CoSi2 (cobalt disilicide), close-packed A-step edge (square microfacet) on the (111) face, fluorite structure, unreconstructed, terrace ending in a whole Si-Co-Si layer, one layer high, from the vicinal (335) surface with terraces 11.9 Å wide, third lowest-energy edge termination in PBEsol at midway chemical potentials, whose least coordinated atom is Co with 4 neighbours, with 1 fewer Si atom per period than the crystal and its terraces would have by r2SCAN+rVV10 on rescaled PBEsol geometries (remark: such dipoles came out smaller than the few measured ones) → step dipole moment per period (positive if it lowers the work function) 0.667 D
amorphous InGaZnO4 with a low mass density of 5.24 g cm⁻³, O atom (bonded to 1 In and 2 Zn; 2.63 Å from the defect) at interstitial H (charge -1; as a hydroxyl; nearest metals In at 2.4 Å, In at 2.5 Å, Zn at 2.6 Å, Zn at 2.8 Å and Ga at 3.1 Å) by DFT-r2SCAN (remark: not checked against measurements; a learned potential made the glass; metals trap two of the electrons, and in HSE06 such forms are almost never as stable as charge +1; includes a lasting rearrangement of the glass; without the cell's charged background, about 0.2 eV higher per unit of positive charge; with the core hole its sign may differ) → initial-state O 1s binding-energy shift (relative to its element's mean in the defect-free film) -0.54 eV, initial-state O 1s binding-energy shift (relative to the same atom without the defect) -0.31 eV
O vacancy near the amorphous Al2O3/amorphous In3GaZn2O8 interface, 1.1 Å into the amorphous In3GaZn2O8 from interface 1, at a site bonded to 1 Ga + 1 In + 1 Zn by HISS (remark: one site in one model; one charge is only metastable; the glass itself may hold the carrier; includes a wider rearrangement of the stack; not converged with the cell's size; a lower structure may be missing; the same calculation in HSE06 missed its lab check) → transition level above valence band of amorphous In3GaZn2O8 (+2/+1) 3.87 eV, transition level above valence band of amorphous In3GaZn2O8 (+2/0) 3.60 eV
InP (indium phosphide) (space group F-43m, no. 216), Sb substituting for In at the (111) coherent twin boundary, a rotation twin, charge 0, relative to its site in the bulk by r2SCAN (VASP) (remark: not checked against measurements) → site energy (1.3 Å from the fault's middle towards the anion face, in hexagonal stacking) -0.029 eV, site energy (2.1 Å from the fault's middle towards the cation face, in cubic stacking) -0.076 eV, site energy (4.7 Å from the fault's middle towards the anion face, in cubic stacking) -0.002 eV, site energy (5.6 Å from the fault's middle towards the cation face, in cubic stacking) 0.000 eV
α-cristobalite SiO2(101) with 4.9 single silanols per nm², reaction O-TaCl4* + Si2H6 → O-TaHCl3* + SiH2(SiH3)Cl (ligand swap with a co-reactant; following O-H* + TaCl5 → O-TaCl4* + HCl; the grafted Ta is bonded to one O and one OH of the surface), 1.63 nm² cell by RPBE//r2SCAN+rVV10 (remark: not checked against measurements) → activation barrier (from the adsorbed state) 0.82 eV, transition-state energy (relative to the separated reactants) 1.01 eV, reverse barrier (from the adsorbed products) 0.65 eV, overall barrier (largest rise from any state to a later one, desorption included) 1.01 eV
formation of cyclo[CCCHCHCHCH]* and H* from cyclo[CCHCHCHCHCH]* on the Ru(0001) facet by harmonic transition-state theory on r2SCAN+rVV10//rev-vdW-DF2 (remark: the same calculation in rev-vdW-DF2 missed its lab check on barriers) → log10 of the forward rate constant in s⁻¹ (200 °C) 2.1, log10 of the forward rate constant in s⁻¹ (300 °C) 4.2, log10 of the forward rate constant in s⁻¹ (400 °C) 5.7, log10 of the backward rate constant in s⁻¹ (300 °C, per site at unit coverages) 7.0
RbCu4S3 (space group P4/mmm, no. 123), r2SCAN structure by r2SCAN + SOC → ballistic conductance per area (across the (001) plane) 0.0868 ×10¹⁵ S/m², ballistic conductance per area (across the (100) plane) 0.306 ×10¹⁵ S/m², ballistic conductance per area (across the (110) plane) 0.284 ×10¹⁵ S/m², ballistic conductance per area (across the (101) plane) 0.292 ×10¹⁵ S/m², ballistic conductance per area (across the (111) plane) 0.278 ×10¹⁵ S/m²
a-InGaZnO (In:Ga:Zn = 3:1:2), Ga atom (bonded to 4 O at 1.83 to 1.89 Å) (the higher in coupling of 2 such), defect-free, quenched sample 5 by HSE06 on r2SCAN geometries (remark: such values missed their lab check; a learned potential made the glass) → quadrupole coupling C_Q of ⁷¹Ga 24.6 MHz